Computed values

[HSE06] diamond-cubic Ge in Fd3̄m, No. 227, substitutional As atom adjacent to a substitutional N atom, at the measured lattice, charge 0, C3v symmetry: N–Ge separation averaged over 3 neighbours of the defect's nitrogen atom (64-site supercell, single-k-point sampling) = 1.937 Å